PBEsol predicts that tetragonal Hg4SSe2Te in P-4m2, no. 115 (remark: without LO-TO splitting) has a highest Γ-point phonon frequency of 221 cm⁻¹.

r2SCAN gives cubic RhPdCuAl in F-43m, no. 216 ((111) biaxial strain, ε = +3%) (remark: without LO-TO splitting) a highest Γ-point phonon frequency of 309 cm⁻¹.

r2SCAN gives tetragonal Ba4La2AlInO2 in I4/mmm, no. 139 (remark: without LO-TO splitting) a highest Γ-point phonon frequency of 309 cm⁻¹.

PBEsol gives YAgSeS in P3m1 (+1% biaxial strain in the (0001) plane) (remark: without LO-TO splitting) a highest Γ-point phonon frequency of 319 cm⁻¹.

PBEsol predicts that trigonal RbLiSnCl6 in P312, no. 149 (P = 2 GPa) (remark: without LO-TO splitting) has a highest Γ-point phonon frequency of 338 cm⁻¹.

HSE06 predicts that trigonal BaZrN2O8 in P-3m1, no. 164 (remark: without LO-TO splitting) has a highest Γ-point phonon frequency of 1141 cm⁻¹.

PBEsol gives orthorhombic Y2ScIn2 in Immm, no. 71 (remark: without LO-TO splitting) a highest Γ-point phonon frequency of 220 cm⁻¹.

HSE06 gives Ir2CuZn in P4mm (remark: without LO-TO splitting) a highest Γ-point phonon frequency of 222 cm⁻¹.